MnAgAu4Al2 in R-3m; r2SCAN; mean Bader basin volume (Mn): 10.6 Å³; mean Bader basin volume (Ag): 15.5 Å³; mean Bader basin volume (Au): 22.4 Å³; mean Bader basin volume (Al): 7.8 Å³
PdF2 in Pbca; r2SCAN; mean Bader basin volume (Pd): 16.9 Å³; mean Bader basin volume (F): 12.5 Å³
La2Pd4InSb3 in P-4m2; r2SCAN; mean Bader basin volume (La): 23.4 Å³; mean Bader basin volume (Pd): 21.4 Å³; mean Bader basin volume (In): 20.6 Å³; mean Bader basin volume (Sb): 24.6 Å³
TiNbMoAl in P4mm; r2SCAN; mean Bader basin volume (Ti): 11.2 Å³; mean Bader basin volume (Nb): 17.1 Å³; mean Bader basin volume (Mo): 19.9 Å³; mean Bader basin volume (Al): 17.4 Å³
LiYbNb2O6F in I-4m2; r2SCAN; mean Bader basin volume (Li): 3.7 Å³; mean Bader basin volume (Yb): 13.4 Å³; mean Bader basin volume (Nb): 9.8 Å³; mean Bader basin volume (O): 16.2 Å³; mean Bader basin volume (F): 10.2 Å³
CaPt2Zn3 in P6/mmm; r2SCAN; mean Bader basin volume (Ca): 13.9 Å³; mean Bader basin volume (Pt): 22.7 Å³; mean Bader basin volume (Zn): 15.0 Å³
La2PS in Pmmn; r2SCAN+rVV10; mean Bader basin volume (La): 22.5 Å³; mean Bader basin volume (P): 31.6 Å³; mean Bader basin volume (S): 29.3 Å³
double perovskite Pr2MgIrO6; r2SCAN; mean Bader basin volume (Pr): 16.4 Å³; mean Bader basin volume (Mg): 4.4 Å³; mean Bader basin volume (Ir): 11.9 Å³; mean Bader basin volume (O): 12.3 Å³
TiTa2B6 in P6/mmm; r2SCAN; mean Bader basin volume (Ti): 8.3 Å³; mean Bader basin volume (Ta): 11.3 Å³; mean Bader basin volume (B): 8.2 Å³
Nb6PtAg in Pm-3; r2SCAN; mean Bader basin volume (Nb): 16.2 Å³; mean Bader basin volume (Pt): 23.2 Å³; mean Bader basin volume (Ag): 19.9 Å³
C4H15NO12Si5 in P21; r2SCAN+rVV10; mean Bader basin volume (N): 7.3 Å³; mean Bader basin volume (H): 5.0 Å³; mean Bader basin volume (Si): 2.7 Å³; mean Bader basin volume (C): 9.0 Å³; mean Bader basin volume (O): 17.9 Å³
BaCu8P4 in I4/m; r2SCAN; mean Bader basin volume (Ba): 25.8 Å³; mean Bader basin volume (Cu): 12.0 Å³; mean Bader basin volume (P): 18.9 Å³
VMn6Ga3 in P2_1/m; r2SCAN; mean Bader basin volume (V): 12.2 Å³; mean Bader basin volume (Mn): 13.6 Å³; mean Bader basin volume (Ga): 16.8 Å³
FeGeSi30 in P1; r2SCAN; mean Bader basin volume (Fe): 17.6 Å³; mean Bader basin volume (Ge): 23.1 Å³; mean Bader basin volume (Si): 20.0 Å³
YRhPdGe2 in P4/nmm; r2SCAN; mean Bader basin volume (Y): 15.7 Å³; mean Bader basin volume (Rh): 19.0 Å³; mean Bader basin volume (Pd): 21.0 Å³; mean Bader basin volume (Ge): 16.9 Å³
C4H6O3S2 in P2_1/c; r2SCAN+rVV10; mean Bader basin volume (C): 8.1 Å³; mean Bader basin volume (H): 5.4 Å³; mean Bader basin volume (O): 15.4 Å³; mean Bader basin volume (S): 26.6 Å³